| Formula | Symmetry | System | Functional | Result |
|---|---|---|---|---|
| CuCoNi2Al4 | Pmmm | uniaxially strained by +2% along [010], zero transverse strain | PBEsol | density of states within about 0.2 eV of the Fermi level 0.465 states/eV per atom; energy relative to the unstrained cell 3.038 meV/atom; uniaxial stress, positive in tension 4.093 GPa |
| LaGaPb | P63/mmc | - | rev-vdW-DF2 | density of states within about 0.2 eV of the Fermi level 0.325 states/eV per atom |